DFT results

crystal	symmetry	functional	remark	energy of mixing from AgHgTeI and AuHgTeI in the Pmma structure [meV/atom]
orthorhombic AgAuHg2I2Te2	Pmc2_1, no. 26	PET-OMAD-S (machine-learned potential)	doubtful: the cell and its end members may not have kept one structure	-5.863